HSE06 on r2SCAN geometries run on SnO2 (P42/mnm) with W on 4.17% of the Sn sites (1.1×10²¹ cm⁻³), periodic array of neutral dopants, at the undoped r2SCAN lattice, no spin-orbit coupling (remark: not checked against measurements; dopant states pin the Fermi level, so the carrier count is an estimate) finished: mean energy of the lowest minority-spin W d level in the conduction band (above the valence band edge) = 5.08 eV, bottom of the lowest minority-spin W d level in the conduction band (above the valence band edge) = 5.05 eV, top of the lowest minority-spin W d level in the conduction band (above the valence band edge) = 5.10 eV, filling of the lowest minority-spin W d level in the conduction band = 0.0 %, share on W of the lowest minority-spin W d level in the conduction band = 56 %